DFT results

Within DFT-r2SCAN, monoclinic AgSi$_{4}$Zr$_{4}$ (C2/m) is found to have a shear modulus of 93.2 GPa, a Young's modulus of 230 GPa, a Poisson ratio of 0.24, a density of 6.12 g/cm³, a hydrostatic bulk modulus of 145 GPa and a universal anisotropy index of 0.18. Within r2SCAN+rVV10, orthorhombic Ba$_{5}$Bi$_{6}$Sr$_{5}$ (Amm2) is found to have a states at the Fermi level per eV per atom of its element (Ba 5d) of 0.006, a states at the Fermi level per eV per atom of its element (Sr 4d) of 0.001, a states at the Fermi level per eV per atom of its element (Bi 6s) of 0.00 and a states at the Fermi level per eV per atom of its element (Bi 6p) of 0.002. orthorhombic HfSi$_{2}$Ti (Pmc2$_{1}$) was studied in DFT-r2SCAN, where its colour CIELAB (L*) equals 74, its colour CIELAB (a*) equals 2, its colour CIELAB (b*) equals 3 and its colour CIELAB (C*) equals 4. orthorhombic Ca$_{2}$GaN (Cmcm) was studied in DFT-r2SCAN, where its interband ε2 (3 eV) equals 8.4 and its interband ε2 (5 eV) equals 5.3. Within DFT-r2SCAN, monoclinic FeMn$_{3}$Nb$_{2}$ (C2) is found to have an elastic constant (C46) of 2.8 GPa. Within DFT-r2SCAN, RbPaWO6 (Imma) is found to have a mean Bader charge (Rb) of 0.93 e, a mean Bader charge (Pa) of 3.02 e, a mean Bader charge (W) of 3.21 e and a mean Bader charge (O) of -1.19 e. monoclinic C$_{15}$H$_{15}$Cl$_{5}$Cu$_{5}$N$_{3}$S$_{3}$ (Cm) was studied in r2SCAN+rVV10, where its energy of formation equals -0.20 eV/atom. Within DFT-r2SCAN, tetragonal BaMn$_{2}$Sb$_{2}$ (I4/mmm) is found to have a Curie Weiss temperature of -1800 K and a fastest magnon speed of 34 km/s. monoclinic C$_{4}$H$_{11}$BBrF$_{4}$N (P2$_{1}$/m) was studied in r2SCAN+rVV10, where its nearest neighbours (C–H) equals 1.08 Å, its nearest neighbours (B–F) equals 1.40 Å, its nearest neighbours (C–N) equals 1.50 Å and its nearest neighbours (C–Br) equals 1.93 Å. rhombohedral NSY$_{2}$ (R$\bar{3}$m) was studied in DFT-r2SCAN, where its resistivity times mean free path along worst axis equals 20.6 ×10⁻¹⁶ Ω m². rhombohedral LaSe$_{2}$Tl (R$\bar{3}$m) was studied in r2SCAN+rVV10 shifted to the HSE06 gap, where its calculated onset above band gap equals 0.68 eV, its onset of direct absorption at 10 per μm equals 3.40 eV, its direct absorption at 589 nm equals 0.00 per μm and its efficiency of an ideal solar cell 0.5 μm thick by direct absorption equals 5.5 %. Within DFT-r2SCAN, orthorhombic NiScZn (Pnma) is found to have a states at the Fermi level per eV per atom of its element (Sc 3d) of 0.65, a states at the Fermi level per eV per atom of its element (Ni 3d) of 0.32 and a states at the Fermi level per eV per atom of its element (Zn 3d) of 0.009. La10Ga5Cl4 (I4/mcm) was studied in r2SCAN+rVV10, where its bulk modulus equals 48 GPa. La3AgN (Cmcm) was studied in r2SCAN+rVV10, where its shear modulus equals 15.8 GPa, its Young's modulus equals 43.3 GPa, its Poisson ratio equals 0.37, its density equals 6.93 g/cm³, its hydrostatic bulk modulus equals 56.3 GPa and its universal anisotropy index equals 0.53. orthorhombic Hf$_{2}$NZn (Cmcm) was studied in DFT-r2SCAN, where its shear modulus equals 107 GPa, its Young's modulus equals 265 GPa, its Poisson ratio equals 0.23, its density equals 12.1 g/cm³, its hydrostatic bulk modulus equals 163 GPa and its universal anisotropy index equals 0.18. Within r2SCAN + spin-orbit coupling, rhombohedral AsCl$_{6}$K$_{2}$Rb (R3) is found to have a r2SCAN gap with the coupling of 3.85 eV.